| formula | case | functional | remark | surface-normal component of the infrared intensity per cell [km/mol] |
|---|---|---|---|---|
| Si(100)-2×1 saturated with one NH2 and one H per dimer (NH2 groups aligned on one side of the row) | band of the wag of NH2 bonded to Si (mixed with the Si-N stretch of NH2 bonded to Si; 4 modes per cell), in-plane cell area of 1.2 nm² | r²SCAN+rVV10 | not checked against measurements; this method's intensities are noisy on Si and Ge, and weak ones by twofold or more | 210 |
| AlN(10-10) passivated with one NH2 group on every outermost Al and one H atom on every outermost N | band of the rock of CH3 bonded to Si (mixed with the rock of NH2 bonded to Al; the 2nd highest in wavenumber of 3 such; 2 modes per cell) at the reacting site after the step N-H* + SiMe3(NMe2) → N-SiMe3* + HNMe2, in-plane cell area of 0.9 nm² | rev-vdW-DF2 | not checked against measurements; the product may have lower forms | 3.9 |
| amorphous SiO2 surface with 4.1 OH groups per nm² | band of the symmetric C-H stretch of CH3 bonded to Si (3 modes per cell) at the reacting site after the step O-H* + SiMe3Cl → O-SiMe3* + HCl, in-plane cell area of 1.5 nm² | r²SCAN+rVV10 | not checked against measurements; one small patch, and a learned potential made the glass; the product may have lower forms | 1.0 |
| OH-covered monoclinic HfO2(-111) (2.3 terminal OH nm⁻², 2.3 bridging OH nm⁻²) | band of the O-H stretch of OH bonded to Hf (one mode per cell) at the reacting site before the step O-H* + WF6 → O-WF5* + HF, in-plane cell area of 1.3 nm² | DFT-PBEsol | not checked against measurements | 11 |
| β-Si3N4(0001) with 6.0 NH2 and 6.0 NH per nm² | band of the Si-N stretch of NH2 bonded to Si (mixed with the motion of the slab's own bonds; one mode per cell) at the reacting site before the step N-MoF5* + N2H4 → N-MoF4(NHNH2)* + HF (earlier: MoF6 binds at N-H and loses F as HF; one surface proton had also moved), 1.5 nm² cell | r²SCAN+rVV10 | not checked against measurements; less sure, as it couples to atoms that were held | 20 |
| bare (0001)-oriented Ru | band of the skeletal bend at N bonded to two C and two Ru (mixed with the skeletal bend at Ru bonded to N and 9 Ru; the 3rd highest in wavenumber of 3 such; one mode per cell) at the reacting site before the step NMe2* + H* → HNMe2 (earlier: HNMe2 dissociates at a bond to H), in-plane cell area of 1.0 nm² | DFT-PBEsol | not checked against measurements | 0.0 |
| hydroxylated α-Al2O3(0001), with 15.3 bridging OH per nm² | band of the umbrella of CH3 bonded to Si (3 modes per cell) at the reacting site after the step O-H* + SiMe3Cl → O-SiMe3* + HCl, 1.4 nm² cell | HSE06-D3(BJ) | not checked against measurements; the product may have lower forms | 33 |